Computed values

According to BLYP, zircon-type yttrium vanadate (remark: the highest polar mode's) has a Γ-point TO mode frequency of 772 cm⁻¹.

At the HSEsol level, zinc telluride [F-43m, no. 216] shows a Γ-point TO mode frequency of 183 cm⁻¹. When it is measured, the zone-centre TO phonon is 180 cm⁻¹ (zincblende, infrared absorption).

According to DFT-LDA, zinc-blende carborundum has a Γ-point TO mode frequency of 798 cm⁻¹. In experiments on SiC (F-43m), the zone-centre TO phonon is 793 cm⁻¹ (3C (zincblende), inelastic X-ray scattering).

According to AM05, PbF2 [Fm-3m] has a Γ-point TO mode frequency of 96.7 cm⁻¹. In experiments on it, the zone-centre TO phonon is 106 cm⁻¹ (fluorite, 298 K).

At the HSE06+D3 level, galena (lead monosulfide) [Fm-3m, no. 225] shows a Γ-point TO mode frequency of 77.9 cm⁻¹. In experiments on it, the zone-centre TO phonon is 67 cm⁻¹ (NaCl type, 77 K).

According to MS2, cubic chromium(III) nitride has a Γ-point TO mode frequency of 438 cm⁻¹.

At the DFT (PBEsol) level, LiF [Fm-3m] shows a Γ-point TO mode frequency of 300 cm⁻¹. In experiments on LiF (Fm-3m), the zone-centre TO phonon is 308 cm⁻¹ (rock-salt).

At the BLYP level, Nd2Zr2O7 [Fd-3m] (remark: the highest polar mode's) shows a Γ-point TO mode frequency of 468 cm⁻¹.

At the HSE06+D3 level, perovskite KCuF3 [I4/mcm] (remark: the highest polar mode's) shows a Γ-point TO mode frequency of 501 cm⁻¹.

At the r2SCAN+D3 level, Nb3Br8 [R-3m] (remark: the highest polar mode's) shows a Γ-point TO mode frequency of 302 cm⁻¹.

According to DFT (r2SCAN), LiH [Fm-3m] has a Γ-point TO mode frequency of 604 cm⁻¹. Experimentally, it has a zone-centre TO phonon of 584 cm⁻¹ (table mostly at 300 K).

According to B3LYP, chalcopyrite zinc germanium diphosphide [I-42d, no. 122] (remark: the highest polar mode's) has a Γ-point TO mode frequency of 380 cm⁻¹.